First-principles data

With MS-PBEl, we obtain for substitutional Pd on the Mn site in Heusler Co2MnGa (Fm-3m, #225) (substitution level 1/8) (remark: doubtful: it includes the strain energy of another functional's geometry) a substitutional energy of 0.9 eV.